[HSE06+D3(BJ)] CdI4Zn (space group P-4m2, #115), substitutional Ga impurity at the Zn site, 1 in 4 (remark: doubtful): net spin moment of the cell = 0.500 μB, largest spin moment on one atom = 0.151 μB